r2SCAN+rVV10 predicts that the reaction NH2* + triazole → C2H2N3* + NH3 (triazole = 1,2,4-triazole) on a-Si3N4 slab terminated by NH2 (4.3 nm⁻²) and NH (4.3 nm⁻²) (slab cell with a surface area of 1.16 nm²) (remark: its edge-sharing tetrahedra may be unusually reactive; one patch of a glass that a learned potential made; the slab has a lower form) has a product-state length of the newly formed Si–N bond of 1.78 Å.